{"formula": "hydroxylated α-Al2O3(0001) slab bearing 15.3 bridging OH per square nanometer of surface", "case": "band of the Al-O stretch of OH bonded to two Al and Hf (one mode per cell) at the reacting site before the step O-HfCl3* + H2O → O-HfCl2(OH)* + HCl (earlier: HfCl4 binds at O-H and loses Cl as HCl), cell covering 1.4 square nanometres", "xc": "PBEsol", "remark": "not checked against measurements; less sure, as it couples to atoms that were held; rough, from few k-points", "infrared intensity (per cell, summed over both in-plane directions) [km/mol]": 280}
{"formula": "GaN:Be,Hf (12.5 and 12.5 cat%, respectively), layered hexagonal structure with the layers fixed flat", "case": "relaxed lattice parameters and positions (zero stress), one Ga36Be6Hf6N48 SQS, no configurational averaging", "xc": "r2SCAN+rVV10", "effective coordination number of N": 3.4, "mean bond length of N [Å]": 1.924}
{"formula": "amorphous In-Ga-Zn-O (In:Ga:Zn = 5:1:6)", "case": "In atom (bonded to 6 O at 2.05 to 2.40 Å), defect-free quenched configuration #6", "xc": "r2SCAN with semicore states", "remark": "such values missed their lab check, which had only other elements; a learned potential made the glass", "quadrupole coupling C_Q of ¹¹⁵In [MHz]": -333}
{"formula": "hydroxylated wurtzite ZnO(0001) with 5.6 bridging OH/nm²", "case": "reaction O-InEt2* + H2O → O-InEt(OH)* + C2H6 (co-reactant's ligand exchange; following O-H* + InEt3 → O-InEt2* + C2H6; the grafted In is bonded to one O and one OH of the surface), cell cross-section 1.08 nm² parallel to the surface", "xc": "RPBE//r2SCAN+rVV10", "remark": "not checked against measurements; the polar slab has an unscreened field", "adsorption energy before reaction (negative if bound) [eV]": -0.79, "reaction energy (from the separated reactants to the separated products) [eV]": -1.49, "reaction energy (from the separated reactants to the separated products, at the best site found) [eV]": -1.55, "reaction energy (from the separated reactants to the adsorbed products, before desorption) [eV]": -1.17, "desorption energy of the gaseous product [eV]": -0.32}
{"formula": "O adsorbed at the Si termination of IrSi(011) (b < a < c axis convention) in the presence of 2.5 pre-adsorbed OH per nm²", "case": "1.57 nm² of surface per periodic cell", "xc": "rev-vdW-DF2", "shortest bond from adsorbate O to surface Si [Å]": 1.63, "shortest bond from adsorbate O to surface Ir [Å]": 2.18}
{"formula": "CdS", "sg": "F-43m", "case": "(111)-oriented surface, Cd atom 1.60 Å beneath the outermost atom on one side of a stepped slab, thickness 20.4 Å, in-plane cell 8.31 Å × 8.31 Å, cell angle 60°", "xc": "r2SCAN", "remark": "may depend on the slab's thickness", "Bader charge [e]": 0.99, "shortest Cd-S distance [Å]": 2.574}
{"formula": "regular Si-O bond near the SiO2/Si(001) interface", "case": "0.7 Å into the amorphous SiO2 from interface 1, total charge 0, reaction: among the atoms of Si-O + HF, a step that breaks F-H and forms Si-F and O-H", "xc": "HSE06 + transition-state theory with a kT/h prefactor", "remark": "one path at one site in one model; a more direct path may be much lower; the reactants have a lower arrangement; not checked against measurements", "log10 of the zero-point-corrected forward rate per second (at 125 °C)": 2.5, "log10 of the zero-point-corrected forward rate per second (at 400 °C)": 7.0}
{"formula": "amorphous In-Ga-Zn oxide (In:Ga:Zn = 1:3:6)", "case": "Zn atom (bonded to 4 O; 3.62 Å from the defect) at interstitial H (charge +1; as a hydroxyl; nearest metals Ga at 2.4 Å, Ga at 2.5 Å, Zn at 2.8 Å, In at 3.4 Å and Zn at 3.5 Å)", "xc": "r2SCAN", "remark": "such values missed their lab check; a learned potential made the glass", "quadrupole coupling C_Q of ⁶⁷Zn [MHz]": -18.2, "field-gradient asymmetry η": 0.79}